Computed values

Q: What does PBE+D3(BJ) give for HfSSe [P3m1]?
A: The unit-cell parameter a is 3.657 Å, the length of lattice vector c is 17.76 Å, the calculated density is 7.010 g/cc, the mean NN distance is 2.579 Å and the average interlayer spacing is 5.921 Å.

Task: estimate the PBE+D3 result for a sheet of In2SeS [R3m] (2 layers) (remark: doubtful).
Answer: valence band maximum below the vacuum level 6.18 eV

Task: estimate the DFT-PBE result for ordered Zn0.25Cd0.75O [Pm-3m].
Answer: calculated density 7.479 g/cc, mean NN distance 2.348 Å, unit-cell parameter a 4.697 Å, average bond length from Cd to its 6 closest atoms 2.348 Å and average bond length from Zn to its 6 closest atoms 2.348 Å

Task: estimate the DFT-PBEsol result for Na3LiF4 [Pm-3m].
Answer: V/N 11.6 Å³ per atom

Task: estimate the DFT-r2SCAN result for Nb(Ir) (site 1 of 2) in RuIr3O8 [Cmmm] (1-in-6 replacement).
Answer: unit-cell parameter a 6.452 Å, unit-cell parameter b 6.409 Å, length of lattice vector c 6.294 Å, average bond length at the dopant site (6 nearest neighbors) 1.982 Å and relative change in volume per atom 1.571 %

Q: What does MACE-MPA-0 (machine-learned potential) give for N(O) (site 2 of 5) in ordered Mg0.4Zn0.6O [R3m] (1-in-15 replacement)?
A: The substitution energy E_sub is 4.50 eV.

Q: What does DFT-r2SCAN give for As(Si) in WGeSi [Cmcm] (1-in-12 replacement) (remark: doubtful: it includes the strain energy of another functional's geometry)?
A: The substitution energy E_sub is 1.01 eV.

Q: What does AM05 give for Si7Ge [P-43m]?
A: The Hill-averaged shear modulus GH is 60.64 GPa, the VRH Young's modulus is 148.5 GPa, the enthalpy of mixing ΔH_mix with respect to pure Fd-3m silicon and Fd-3m germanium is 7.958 meV atom⁻¹, the Voigt-Reuss-Hill Poisson ratio ν_VRH is 0.224, the calculated Vickers hardness (empirical relation) is 9.157 GPa and the polycrystalline longitudinal sound velocity is 7.894 km s⁻¹.

Task: estimate the DFT-PBEsol result for Co substituting for Fe (next to 4 Fe, 2 Ni, 2 Pd and 4 Pt) in Fe3PtPdNi [Amm2] (1 in 18).
Answer: density of states within about 0.4 eV of the Fermi energy 0.749 states/eV per atom, electron spin polarization in an energy window around EF -42.49 %, net spin magnetization integrated over the cell 57.53 μB and max. atomic spin moment ms 2.875 μB

Q: What does DFT-PBE give for a film, in (010) orientation, of ordered NiGe0.5Si0.5 (approximately 12 Å thick, indexed in the ordered unit cell, with Ta on the outermost Ge sites)?
A: The density of states within about 0.2 eV of the Fermi energy is 0.609 states/eV per atom.

Experimentally, ZrO2 (tetragonal, P42/nmc) has a mean surface energy of 0.9 J/m² (powder, nanostructure, surface enthalpy, nanocrystalline, area from XRD crystallite size, oxide melt solution calorimetry).
Q: What does rigid-ion Morse (force field) give for the (100) t-zirconia surface (film 7.2 angstroms in thickness) (remark: doubtful)?
A: The surface energy σ is 2.43 J/m2.

Task: estimate the DFT (LDA) result for EuGe2-type barium disilicide.
Answer: density of states within about 0.2 eV of the Fermi energy 0.350 states/eV per atom and average Fermi velocity 5.637 10⁵ m/s